DFT results

According to r2SCAN+rVV10 on rescaled rev-vdW-DF2 geometries, As in place of one Ti atom 1.0 Å below the Si-terminated C49-TiSi2(021) surface (axes a < c < b, As relaxes off the site) (remark: the same calculation in rev-vdW-DF2 missed its lab check on pure metals; the real surface would probably be partly covered by its own adatoms) has a substitution energy (As taken from gaseous AsH3 minus 3/2 H2, Ti returned to solid Ti) of 2.06 eV.